{"compound": "NaMo₂O₄", "space_group": "P1̄", "method": "r2SCAN+U", "density ρ [g cm⁻³]": 4.87, "ΔE vs. competing phases [meV per atom]": 93}
{"compound": "NaErO₂", "space_group": "C2/c", "method": "r²SCAN", "density ρ [g cm⁻³]": 7.04, "ΔE vs. competing phases [meV per atom]": -133}
{"compound": "ZnMnS₂", "space_group": "P4̄m2", "method": "r²SCAN", "density ρ [g cm⁻³]": 3.75, "ΔE vs. competing phases [meV per atom]": 5, "E_coh [eV/atom]": 3.70}
{"compound": "LiNdPb₆", "space_group": "Fm3̄m", "method": "DFT-LDA", "density ρ [g cm⁻³]": 10.68, "D(EF) [per eV per atom]": 0.46}
{"compound": "CsNbF₆", "space_group": "R3̄m", "method": "GGA-PBE", "density ρ [g cm⁻³]": 3.40, "ΔE vs. competing phases [meV per atom]": -203, "E_coh [eV/atom]": 5.03}
{"compound": "Li₄Rh₂ZnPb", "space_group": "I4̄2d", "method": "r²SCAN", "density ρ [g cm⁻³]": 7.20, "ΔE vs. competing phases [meV per atom]": 33, "E_coh [eV/atom]": 3.00, "D(EF) [per eV per atom]": 0.36}
{"compound": "YGe", "space_group": "Pnma", "method": "GGA-PBE", "density ρ [g cm⁻³]": 5.86, "ΔE vs. competing phases [meV per atom]": -37, "E_coh [eV/atom]": 4.86, "D(EF) [per eV per atom]": 0.46}
{"compound": "MnVF5", "space_group": "C2/c", "method": "r2SCAN+U", "density ρ [g cm⁻³]": 3.59, "ΔE vs. competing phases [meV per atom]": 6}
{"compound": "AgBiO₂", "space_group": "P2₁/m", "method": "r²SCAN", "density ρ [g cm⁻³]": 8.09, "E_coh [eV/atom]": 3.56}
{"compound": "Cs₃As", "space_group": "P6₃/mmc", "method": "r²SCAN", "density ρ [g cm⁻³]": 4.03, "ΔE vs. competing phases [meV per atom]": 6, "E_coh [eV/atom]": 1.64}
{"compound": "La₂CAs", "space_group": "I4̄2d", "method": "r²SCAN", "density ρ [g cm⁻³]": 6.50, "ΔE vs. competing phases [meV per atom]": 20, "E_coh [eV/atom]": 5.63, "D(EF) [per eV per atom]": 0.25}
{"compound": "La₂FeIrO₆", "space_group": "P2₁/c", "method": "r²SCAN", "density ρ [g cm⁻³]": 8.31, "ΔE vs. competing phases [meV per atom]": 19, "E_coh [eV/atom]": 6.19}
{"compound": "RbCuPdSe5", "space_group": "P21/m", "method": "r2SCAN+rVV10", "density ρ [g cm⁻³]": 5.39, "ΔE vs. competing phases [meV per atom]": -15, "E_coh [eV/atom]": 3.36}
{"compound": "K₂CrCl₄", "space_group": "P2₁/c", "method": "r2SCAN+rVV10", "density ρ [g cm⁻³]": 2.40, "ΔE vs. competing phases [meV per atom]": 15, "E_coh [eV/atom]": 3.49}
{"compound": "ScPtCd", "space_group": "Cmcm", "method": "r²SCAN", "density ρ [g cm⁻³]": 10.34, "E_coh [eV/atom]": 4.48, "D(EF) [per eV per atom]": 0.59}
{"compound": "epsilon-FeO(OH)", "space_group": "Pmn21", "method": "r2SCAN+rVV10", "density ρ [g cm⁻³]": 4.53, "ΔE vs. competing phases [meV per atom]": 5, "measured": "FeO(OH) (goethite (α), Pnma): density 4.3 g/cm³ (natural mineral)"}
{"compound": "Heusler Cu₂ZrAl", "method": "r²SCAN", "density ρ [g cm⁻³]": 6.82, "D(EF) [per eV per atom]": 0.30}
{"compound": "Sc₂AlSi₂", "space_group": "Pbam", "method": "r²SCAN", "density ρ [g cm⁻³]": 3.26, "ΔE vs. competing phases [meV per atom]": 79, "E_coh [eV/atom]": 4.86, "D(EF) [per eV per atom]": 0.40}
{"compound": "LiOH", "space_group": "R3m", "method": "r2SCAN+rVV10", "density ρ [g cm⁻³]": 1.77, "E_coh [eV/atom]": 3.88, "measured": "LiOH (P4/nmm): density 1.46 g/cm³, cohesive energy 1111.1 kJ/mol (298.15 K, atomisation enthalpy at 298 K)"}
{"compound": "CsTaSe3", "space_group": "P63/mmc", "method": "r2SCAN+rVV10", "density ρ [g cm⁻³]": 6.14, "ΔE vs. competing phases [meV per atom]": 16, "E_coh [eV/atom]": 4.58, "D(EF) [per eV per atom]": 0.31}
{"compound": "Rb₂Sr₂PbTe", "space_group": "P4mm", "method": "r²SCAN", "density ρ [g cm⁻³]": 3.89, "ΔE vs. competing phases [meV per atom]": 88, "E_coh [eV/atom]": 2.57}
{"compound": "RbNa₂BO₃", "space_group": "Pmmn", "method": "r²SCAN", "density ρ [g cm⁻³]": 2.98, "ΔE vs. competing phases [meV per atom]": 64, "E_coh [eV/atom]": 4.59}
{"compound": "palmierite-type Ba₃Nb₂O₈", "method": "GGA-PBE", "density ρ [g cm⁻³]": 5.18, "ΔE vs. competing phases [meV per atom]": -7, "E_coh [eV/atom]": 6.35}
{"compound": "KBO₂", "space_group": "R3̄c", "method": "r2SCAN+rVV10", "density ρ [g cm⁻³]": 2.47, "ΔE vs. competing phases [meV per atom]": -44, "E_coh [eV/atom]": 5.73, "measured": "density 2.3 g/cm³ (298 K)"}